Simulation summary

transition-state theory on rev-vdW-DF2//r²SCAN+rVV10 predicts that the reaction Si2H6(g) → Si2H5* + H* (dissociative adsorption) at the two atoms of the upper terrace's last dimer (bare Si and bare Si) on otherwise hydrogen-covered silicon (001)-(2×1) surface with SB steps in the rebonded configuration (4.73 nm² cell) (remark: r2SCAN+rVV10 missed its lab check on barriers; a bare dimer is flat rather than buckled in some state) has a log10 of the rate constant of crossing the barrier in s⁻¹ (from the adsorbed state, 800 °C) of 10.3 and a log10 of the rate constant of crossing the barrier in s⁻¹ (from the adsorbed state, 1000 °C) of 10.5.
transition-state theory on RPBE//r²SCAN+rVV10 predicts that the reaction O-TaCl4* + BH3 → O-TaHCl3* + BH2Cl (ligand swap with a co-reactant; following O-H* + TaCl5 → O-TaCl4* + HCl; the grafted Ta is bonded to one O and one OH of the surface) on α-cristobalite SiO2(101) with single silanols (one OH per surface Si) at 4.9 per nm² (1.63 nm² cell) (remark: not checked against measurements; the products lie above the transition state; the saddle may be that of another motion) has a log10 of the rate constant of crossing the barrier in s⁻¹ (from the adsorbed state, 300 °C) of 8.8 and a log10 of the rate constant of crossing the barrier in s⁻¹ (from the adsorbed state, 400 °C) of 9.8.
transition-state theory on HSE06-D3(BJ)//r²SCAN+rVV10 gives the reaction PH3(g) + H* → PH2* + H2(g) (exchange with a surface group; the two bonds swap partners) at a surface Si atom on H-covered Si0.5Ge0.5(001)-2×1, strained to the lattice of Si (−2.0%) (2.36 nm² cell) (remark: not checked against measurements; one random arrangement of the alloy) a log10 of the rate constant of crossing the barrier in s⁻¹ (from the adsorbed state, 800 °C) of 2.2.